DFT results

formula & space group & case & functional & remark & substitution energy [eV] \\
\hline
Ga7AlN6P2 & Cm & S substituting for P (next to 1 Al and 3 Ga), 1 in 4 & DFT (PBEsol) & - & -0.20 \\
Ca3Ir2Ga & R-3c & Si substituting for Ga, 1 in 4 & HSE06 hybrid DFT & - & -0.65 \\
Pb$_{7}$S$_{3}$Se$_{4}$ & Cm & Cl-on-Se substitution (site 1 of 4), 1 of 12 replaced & PET-OMAD-S (machine-learned potential) & - & -0.62 \\
CsYbCl3 & R-3m & K substituting for Cs, 1 in 7 & PET-OMat-S (machine-learned potential) & - & 0.37 \\
AuCuZn2 & Pmmn & Mn substituting for Cu, 1 in 8 & DFT (PBEsol) & - & 0.49 \\
NiAs-type TiSe & P63/mmc & V substituting for Ti, 1 in 18 & r2SCAN meta-GGA & - & 1.31 \\
chalcopyrite cadmium germanium arsenide & - & Sn-on-Cd substitution, 1 of 8 replaced & TPSS & doubtful: it includes the strain energy of another functional's geometry & 0.89 \\
zinc blende mercury selenide & - & Sc-on-Hg substitution, 1 of 16 replaced & r2SCAN meta-GGA & doubtful & -2.96 \\
BaPtSi$_{3}$ & I4mm & Pd-on-Pt substitution, 1 of 5 replaced & DFT (PBEsol) & - & 0.59 \\
Ca$_{2}$Au$_{3}$InAl$_{4}$ & P$\bar{4}$m2 & Hg-on-In substitution, 1 of 4 replaced & OFR2 & doubtful: it includes the strain energy of another functional's geometry & 0.08 \\
V3SiC & Cmcm & P substituting for C, 1 in 6 & r2SCAN meta-GGA & - & 1.76 \\
Ag$_{3}$PSe$_{4}$ & P$\bar{4}$3n & Mo-on-P substitution, 1 of 4 replaced & mBEEF & doubtful: it includes the strain energy of another functional's geometry & 0.29 \\
Hf4InN3 & P63/mmc & C substituting for N (site 2 of 2), 1 in 18 & DFT (PBEsol) & - & 1.26 \\
Nb$_{5}$CrCN$_{5}$ & Pm & Ta-on-Nb substitution (site 2 of 5), 1 of 10 replaced & rMS-RPBEl & not the ground state; doubtful: it includes the strain energy of another functional's geometry & 0.19 \\
Pd20Te7 & R-3 & Au substituting for Pd (site 3 of 4), 1 in 20 & SG4 & doubtful: it includes the strain energy of another functional's geometry & 0.48 \\
Sc$_{2}$MnS$_{4}$ & C2/m & Cu-on-Mn substitution, 1 of 4 replaced & r2SCAN meta-GGA & - & 2.41 \\